{"formula": "reaction Ru(CH2CHCH2)2(cod)(g) + 14 (CH3)2NNH2(g) → Ru(s) + 14 CH3NCH2(g) + 14 HCN(g) + 25 H2(g)", "case": "cod: 1,5-cyclooctadiene", "xc": "CCSD(T) with measured sublimation enthalpies", "enthalpy change of the reaction at 298 K [eV]": 16.57}
{"formula": "Mo₅Si₃", "sg": "I4/mcm", "case": "hop of a host Mo atom into an adjacent Mo vacancy, 2.86 Å hop between equivalent Mo 16k sites, jump vector (0, 0.15, -0.5) in fractional coordinates", "xc": "LAK + a wind-force scattering model", "remark": "the same calculation in r2SCAN missed its lab check; its sign is often wrong in transition metals", "wind effective charge–resistivity product K for current along the hop direction (negative if the atom is pushed with the electrons) [μΩ-cm]": -245}
{"formula": "CH₃ adlayer on the Al/Co-terminated CoAl(110) surface", "case": "0.91 nm² surface supercell", "xc": "optB88-vdW//rev-vdW-DF2", "remark": "not checked against measurements", "E_ads per adsorbate at 9.9 nm⁻² (average, negative = bound) [eV]": -1.67, "E_ads per adsorbate at 11.0 nm⁻² (average, negative = bound) [eV]": -1.49}
{"formula": "wurtzite AlN with Mg on 16.7% of the cation sites and V on 8.33% of the cation sites", "case": "stress-free, one quasi-random Al36Mg8V4N48 cell, single domain", "xc": "r2SCAN", "remark": "not checked against measurements", "second-order elastic constant C11 [GPa]": 343, "second-order elastic constant C12 [GPa]": 131, "second-order elastic constant C13 [GPa]": 108, "second-order elastic constant C33 [GPa]": 299, "second-order elastic constant C44 [GPa]": 104}
{"formula": "hydrogenated amorphous silicon carbide (SiC:H) with 42% H (modelled as Si40C44H60)", "case": "reaction Si-CH3 + HCl → Si-Cl + CH4 of one molecule with one Si-CH3 bond, at one 1.88 Å bond picked for a low transition state and as typical, with the attacked Si bonded to 4 C, and the leaving C to 3 H and 1 Si at angles of 106°, 108° and 120° to the bond", "xc": "r²SCAN+rVV10", "remark": "barely checked against measurements; the glass is a bond-switching model; probably about 0.2 eV too low, to judge by coupled cluster on molecules; a higher saddle may lie on the way", "relative TS energy ΔE_TS (w.r.t. the gas-phase reactant and guest-free glass) [eV]": 1.15, "barrier to reaction from the molecule's energetically most favourable state beside the bond [eV]": 0.89}
{"formula": "gaseous WO2I2", "case": "name: diiododioxotungsten", "xc": "ωB97M-V without VV10//ωB97X-D3(BJ)", "remark": "not checked against measurements", "mean static electronic polarizability volume α′ [Å3]": 16.8}
{"formula": "trivalent silicon defect bonded to three oxygen atoms near the boundary between nitrided SiO₂ and (110) silicon", "case": "6.1 Å from interface 1 on the amorphous SiO₂ side", "xc": "TASK", "remark": "one site in one model; the same calculation in HSE06 missed its lab check", "thermodynamic charge-state transition energy (+1/0) from the top of the silicon valence band [eV]": 0.00}
{"formula": "a-InGaZnO (In:Ga:Zn = 1:3:6) with one O atom replaced by F", "case": "original O-site coordination: 1 Ga + 3 Zn at 1.93, 1.96, 1.99 and 2.05 Å, respectively", "xc": "HSE06 (relaxed in HSE06)", "remark": "a learned potential made the glass; not checked against measurements; one site in one model", "transition level ε(-/+) measured down from the CBM [eV]": -0.81}
{"formula": "bare Ir(111)", "case": "O atom (bonded to Ru) of intact adsorbed RuO4, coverage 0.98 per nm²", "xc": "RPBE ΔSCF on r²SCAN+rVV10 geometries", "remark": "not checked against measurements; at best metastable, as a reacted form is lower", "O 1s binding energy plus the adsorbate-free surface's work function minus the 1s binding energy of O bonded to Ru in gaseous RuO₄ [eV]": -4.59}
{"formula": "one H2O molecule incorporated in a-InGaZnO₄ (intact or as two OH groups)", "case": "at a site beside a void where it rests at charge 0 as two hydroxyls, with O bonded to Zn at 2.03 Å, Zn at 2.20 Å, In at 2.29 Å, and O bonded to In at 2.18 Å, In at 2.19 Å", "xc": "HISS", "remark": "a learned potential made the glass; not checked against measurements, and a related check on crystals missed; one site in one model", "ΔE(molecule → 2 OH) [eV]": -0.39}
{"formula": "gas-phase dissociation Nb(OMe)3 → Nb(OMe)2 + OCH3", "xc": "PBE0-D3(BJ)//ωB97X-D3(BJ)", "remark": "not checked against measurements", "bond dissociation energy (BDE) at 0 K [eV]": 3.76}
{"formula": "t-Hf₀.₅Zr₀.₅O₂:Y (P42/nmc) with 12.5% Y on the cation sublattice and 3.12% charge-compensating V_O on the O sublattice", "case": "on a (001) polar-phase template at +2% epitaxial strain, in its own energetically favored orientation, one Hf₁₄Zr₁₄Y₄O₆₂ quasirandom configuration", "xc": "LDA", "remark": "not checked against measurements; the tetragonal cell is distorted, and is tetragonal only on average", "calculated band gap (counting any defect levels) [eV]": 3.84}